Compound; Symmetry; System; Theory; Remark; Result
HfB2; No. 191; Pt_i; DFT-r2SCAN; "not checked against measurements; may not be converged with the cell's size; it pushes an atom of B off its site"; heat of solution of Pt from bulk platinum 8.11 eV
Ti5Si3 (pentatitanium trisilicide); P6_3/mcm, #193; potassium replacing titanium, lowest-energy inequivalent site, rich limits bounded by the elemental phases or spontaneous vacancy formation, competing compounds not considered; optB86b-vdW on r2SCAN geometries; not checked against measurements; "K impurity formation energy in the Ti-rich limit, referenced to bulk K 4.94 eV; K impurity formation energy in the Si-rich limit, referenced to bulk K 3.70 eV"
Al3Ru2; No. 139; Ca_Al, the lowest of the inequivalent sites; RPBE on r2SCAN geometries; not checked against measurements; Ca impurity formation energy, referenced to bulk Ca and bulk Al 2.90 eV
interstitial Rh in amorphous GeO2; -; charge 0, mean over cells' lowest sites; PBEsol on r2SCAN geometries; "not checked against measurements; a learned potential made the glass"; "insertion energy relative to bulk Rh 2.55 eV; incorporation energy relative to an isolated Rh atom -4.12 eV"
Pd2Si; No. 189; Zn_i; PBEsol on r2SCAN geometries; not checked against measurements; heat of solution of Zn from bulk zinc 0.07 eV
Mo3Si; No. 223; Au_Si; RPBE on r2SCAN geometries; not checked against measurements; Au impurity formation energy, referenced to bulk Au and bulk Si 1.89 eV
Zr; No. 194; Bi_Zr; RPBE on r2SCAN geometries; not checked against measurements; heat of solution of Bi from bulk bismuth -0.50 eV
interstitial Ti in amorphous HfAl2O5; -; charge +4, Fermi level at mid-gap, mean over cells' lowest sites; r2SCAN+rVV10 on r2SCAN geometries; "not checked against measurements; a learned potential made the glass; the glass settled further in some cells"; "insertion energy relative to bulk Ti -3.26 eV; incorporation energy relative to an isolated Ti atom -8.14 eV"
Ta2C; P-3m1; O trapped at a vacancy of C, O next to 6 Ta, including the vacancy's formation, O taken from O2 gas, removed C referred to the pure element; PBEsol on rescaled r2SCAN geometries; not checked against measurements; "solution energy without ZPE correction -1.48 eV; solution energy E_sol with r²SCAN ZPE -1.45 eV"
MoP; P-6m2; interstitial Ni; optB86b-vdW on r2SCAN geometries; not checked against measurements; heat of solution of Ni from bulk nickel 2.09 eV
VN; P-6m2; In on V's site; RPBE on r2SCAN geometries; "not checked against measurements; a structure wasn't relaxed in its final electronic state"; In impurity formation energy, referenced to bulk In and bulk V 6.62 eV
interstitial Co in amorphous Ta3N5; -; charge +3, Fermi level at mid-gap, mean over cells' lowest sites; HSE06 on r2SCAN geometries; "not checked against measurements; a learned potential made the glass; the glass settled further in some cells"; incorporation energy relative to an isolated Co atom -4.47 eV
Ni2Si; Pnma; Ti on Ni's site, the lowest of the inequivalent sites; DFT-r2SCAN; not checked against measurements; Ti impurity formation energy, referenced to bulk Ti and bulk Ni 0.25 eV
TiSi2; No. 70; Ca_Ti, rich limits set by the pure elements or spontaneous vacancies, ignoring other compounds; PBEsol on r2SCAN geometries; not checked against measurements; "Ca impurity formation energy in the Ti-rich limit, referenced to bulk Ca 3.57 eV; Ca impurity formation energy in the Si-rich limit, referenced to bulk Ca 1.56 eV"
interstitial In in amorphous Zr2Al2O7; -; charge +1, Fermi level at mid-gap, mean over cells' lowest sites; r2SCAN+rVV10 on r2SCAN geometries; "not checked against measurements; a learned potential made the glass"; "insertion energy relative to bulk In 0.99 eV; incorporation energy relative to an isolated In atom -1.66 eV"
Nb4N3; No. 139; O_i, most stable site, O takes a site of N and pushes that atom out, O next to 6 Nb, host N displaced off the lattice sites, O taken from H2O with release of H2; DFT-r2SCAN; "not checked against measurements; the lowest interstitial has a host atom off its site, which may take a high barrier to reach; in the undisturbed crystal it would dissolve less, bind to vacancies more strongly and perhaps move faster"; "solution energy without ZPE correction -0.16 eV; E_sol (with ZPE) -0.40 eV"
HfC; No. 225; Zr_Hf, rich limits set by the pure elements or spontaneous vacancies, ignoring other compounds; RPBE on r2SCAN geometries; not checked against measurements; "Zr impurity formation energy in the Hf-rich limit, referenced to bulk Zr -0.71 eV; Zr impurity formation energy in the C-rich limit, referenced to bulk Zr -1.83 eV"
amorphous SiBCN with 8% H (modelled as Si28B24N54C8H10); -; one NO molecule, at one cell's lowest site, centred 3.01 Å from the nearest atom of the undisturbed glass, closest contact N to H 2.44 Å; r2SCAN on r2SCAN+rVV10 geometries; "not checked against measurements; the glass is a bond-switching model; the search can miss sites where the gas takes an electron or reacts; for the intact gas, which may also react with the glass"; dissolution energy (referenced to the free gas, negative if favorable) -0.22 eV
MoN; Pnma; interstitial C, most stable site, C taken from CH4 with release of H2; r2SCAN+rVV10 on rescaled r2SCAN geometries; "not checked against measurements; the defect's cell may have distorted, which slightly raises its energy"; "solution energy without ZPE correction 4.61 eV; solution energy E_sol with r²SCAN ZPE 4.05 eV"
NiSi; No. 62; Bi_Ni, rich limits set by the pure elements or spontaneous vacancies, ignoring other compounds; RPBE on r2SCAN geometries; not checked against measurements; "Bi impurity formation energy in the Ni-rich limit, referenced to bulk Bi 5.96 eV; Bi impurity formation energy in the Si-rich limit, referenced to bulk Bi 5.03 eV"
Ta2N; No. 162; bound S–vacancy pair, with the vacancy on the Ta site,, S next to 5 Ta and 1 N, host N displaced off the lattice sites, including the vacancy's formation, S taken from S2 gas, removed Ta referred to the pure element; r2SCAN+rVV10 on rescaled r2SCAN geometries; not checked against measurements; "solution energy without ZPE correction 1.64 eV; solution energy E_sol with r²SCAN ZPE 1.68 eV"
amorphous-phase ZrSiO4; -; one Kr atom, at one cell's lowest site, centred 2.76 Å from the nearest atom of the undisturbed glass, closest contact Kr to O 3.09 Å; r2SCAN on r2SCAN+rVV10 geometries; "not checked against measurements; a learned potential made the glass; bonds of the glass change"; dissolution energy (referenced to the free gas, negative if favorable) 0.33 eV
CoSi2; No. 225; Pd_Si; PBEsol on r2SCAN geometries; not checked against measurements; Pd impurity formation energy, referenced to bulk Pd and bulk Si 1.41 eV
interstitial Ag in amorphous Al2O3; -; charge +2, Fermi level at mid-gap, mean over cells' lowest sites; DFT-r2SCAN; "not checked against measurements; a learned potential made the glass; the glass settled further in some cells"; "insertion energy relative to bulk Ag 3.72 eV; incorporation energy relative to an isolated Ag atom 0.84 eV"
amorphous-phase GeSe; -; one He atom, at one cell's lowest site, centred 2.96 Å from the nearest atom of the undisturbed glass, closest contact He to Se 3.08 Å; r2SCAN+rVV10; "not checked against measurements; a learned potential made the glass"; "dissolution energy (referenced to the free gas, negative if favorable) 0.06 eV; ZPE correction to E_sol 0.03 eV"
AlRh; No. 221; Si_Al, rich limits set by the pure elements or spontaneous vacancies, ignoring other compounds; DFT-r2SCAN; not checked against measurements; "Si impurity formation energy in the Rh-rich limit, referenced to bulk Si -1.00 eV; Si impurity formation energy in the Al-rich limit, referenced to bulk Si 0.78 eV"
interstitial Co in amorphous As2Se3; -; charge +3, Fermi level at mid-gap, mean over cells' lowest sites; r2SCAN+rVV10 on r2SCAN geometries; "not checked against measurements; a learned potential made the glass; charge or spin leaves the guest in some cells; the guest binds to a flaw of the glass in some cells"; "insertion energy relative to bulk Co 1.70 eV; incorporation energy relative to an isolated Co atom -3.19 eV"
an extra Sn atom in amorphous LaAlO3; -; charge +2, Fermi level at mid-gap, mean over cells' lowest sites; HSE06 on r2SCAN geometries; "not checked against measurements; a learned potential made the glass"; incorporation energy relative to an isolated Sn atom -2.36 eV
interstitial Ti in amorphous AlN; -; charge +4, Fermi level at mid-gap, mean over cells' lowest sites; DFT-r2SCAN; "not checked against measurements; a learned potential made the glass"; "insertion energy relative to bulk Ti 1.75 eV; incorporation energy relative to an isolated Ti atom -2.90 eV"
WC; P-6m2; Ta on W's site; DFT-r2SCAN; not checked against measurements; Ta impurity formation energy, referenced to bulk Ta and bulk W -0.20 eV
interstitial Ag in amorphous Zr2Al2O7; -; charge 0, mean over cells' lowest sites; PBEsol on r2SCAN geometries; "not checked against measurements; a learned potential made the glass; charge or spin leaves the guest in some cells"; "insertion energy relative to bulk Ag 2.86 eV; incorporation energy relative to an isolated Ag atom -0.23 eV"
TaN; P-6m2; interstitial S, most stable site, S takes a site of N and pushes that atom out, S next to 6 Ta and 4 N, host N displaced off the lattice sites, S taken from S2 gas; r2SCAN+rVV10 on rescaled r2SCAN geometries; "not checked against measurements; the small cell strains the interstitial, raising its energy"; "solution energy without ZPE correction 6.05 eV; solution energy E_sol with r²SCAN ZPE 6.12 eV"